According to TASK, a Si vacancy near the interface of HfO2/SiO2 on Si0.75Ge0.25(001) strained to Si (1.7 Å into the Si0.75Ge0.25 from interface 1, the upper (001) face of Si0.75Ge0.25 against SiO2, at a site bonded to 1 Ge + 3 Si) (remark: one site in one model; shallow levels aren't counted; a nearby site is lower; a lower state of another sort isn't counted; includes a wider rearrangement of the stack) has a q (E_VBM ≤ E_F ≤ E_CBM, Si0.75Ge0.25) of -4 e.
According to HISS, a Si dangling bond (backed by three O) with added F near the interface of SiO2 on Si0.75Ge0.25(110) strained to Si (at a depth of 4.3 Å in amorphous SiO2 from interface 2) (remark: one site in one model; shallow levels aren't counted; a lower structure may be missing) has a q (E_VBM ≤ E_F ≤ E_CBM, Si0.75Ge0.25) of 0.00 e.